Calculated properties

1. FeTeO3F (space group P2_1/c), neutral Va(O) (site 3 of 3), supercell of 48 atoms: HSE12 (remark: not the ground state) computed HOMO-LUMO gap 1.424 eV, net spin magnetic moment per cell 38 μB, largest single-site spin moment (m_max) 4.247 μB
2. Nb2Ru3Al (space group P4/mmm), (110) facet, 8.7 Å thick film: optB86b-vdW vacuum work function 4.61 eV
3. cubic BaF2 (space group Fm-3m), (110) surface, 4.3 Å film: HSE06 E_surf 0.39 J/m2 [measured: BaF2 (fluorite, Fm-3m): surface energy 0.28 J/m² (controlled cleavage)]
4. CoAgCu3 (space group R3m), neutral Cu vacancy (next to 3 Ag and 9 Cu), 35-atom cell, from the pure elements: vdW-DF2 (remark: doubtful: it includes the strain energy of another functional's geometry) formation enthalpy -0.02 eV
5. ordered AlP0.5As0.5 (space group I-42d): PBEsol polycrystalline transverse sound velocity 3.721 km/s, Debye temperature (elastic) 442.8 K
6. NiCu2Al (space group I4/mmm), (100) surface, 5.3 Å film: EAM (force field) E_surf 1.49 J/m2
7. MgY2CoO6 (space group R-3): PBEsol volume 10.5 A^3/atom
8. BaLa2Se3 (space group P-3m1), neutral Ba-on-La antisite, 24-atom cell: PBEsol mean density of states in a window of roughly ±0.4 eV centred on E_F 0.415 states/eV per atom
9. RuPt4Cu2Al (space group P4/mmm), neutral Va(Cu) (next to 4 Al and 8 Pt), 32-atom cell, chemical potentials of the pure elements: r2SCAN+D3(BJ) formation enthalpy 0.95 eV
10. K4In4As3P (space group P1): BEEF-vdW (remark: doubtful: it includes the strain energy of another functional's geometry) heat of formation -0.40 eV per atom
11. mitrofanovite Pt3Te4 (space group R-3m): HSE06 mean density of states in a window of roughly ±0.4 eV centred on E_F 0.272 states/eV per atom
12. Ta5Al3 (space group Cmmm), Si(Al) (next to 4 Al and 8 Ta), on 1 of 12 sublattice sites: GAM substitution energy -0.95 eV
13. Ca2CdO3 (space group P-3m1), Cl substituting for O (next to 3 Ca and 3 Cd), 1 in 12: ωB97X computed widest band gap in the vicinity of the Fermi level 4.072 eV, computed HOMO-LUMO gap 0.000 eV
14. Sc4NiCu2Ga (space group R-3m), (11-20) facet, 9.1 Å thick film: r2SCAN average distance from each atom to its closest neighbor 2.630 Å, film thickness (nucleus to nucleus) 7.258 Å, minimum atomic pair distance r_min 2.521 Å
15. Sr3MnN3 (space group Cmcm), Pt(Mn), on 1 of 4 sublattice sites: CAM-B3LYP (remark: doubtful: the result may owe much to the strain of another method's geometry) computed widest band gap in the vicinity of the Fermi level 3.277 eV, computed HOMO-LUMO gap 3.277 eV
16. Rb2Ni3S4 (space group Fmmm), (110) facet, 7.5 Å thick film: r2SCAN average distance from each atom to its closest neighbor 2.412 Å, film thickness (nucleus to nucleus) 6.414 Å, minimum atomic pair distance r_min 2.076 Å
17. Hf3GeO8 (space group P2): PBEsol volume 11.2 A^3/atom
18. In6P2As3Sb (space group P2/m): TPSS mean density of states in a window of roughly ±0.4 eV centred on E_F 0.467 states/eV per atom
19. ordered In0.25Ga0.75 (space group I4/mmm), (100) facet, 6.1 Å thick film: optB88-vdW (remark: doubtful) mean density of states in a window of roughly ±0.2 eV centred on E_F 0.409 states/eV per atom
20. MgZn2-type YRu2, (10-10) facet, 9.0 Å thick film: MS1 (remark: doubtful: it includes the strain energy of another functional's geometry) E_surf 2.01 J/m2
21. CeRuAsO (space group P4/nmm), (100) facet, 8.1 Å thick film: r2SCAN+SOC mean density of states in a window of roughly ±0.2 eV centred on E_F 0.840 states/eV per atom, largest single-site spin moment (m_max) 0.757 μB, maximum absolute local orbital moment 0.204 μB
22. triclinic CaGe2O5, Ba(Ca), on 1 of 4 sublattice sites: r2SCAN substitution energy 1.21 eV
23. Zr3NbS8 (space group R-3m), atomically thin sheet, thickness 1 layer: rev-vdW-DF2 vacuum work function 5.74 eV
24. Al4N2PAs (space group P3m1): SevenNet-l3i5 (machine-learned potential) volume 15.5 A^3/atom